Computed values

Sr3CaAl4O10 in P1 | HSE06 (remark: doubtful: the cell and its end members may not have kept one structure) | E_mix (ref. Ca2Al2O5 and Sr2Al2O5, both Ima2) 1.788 meV per atom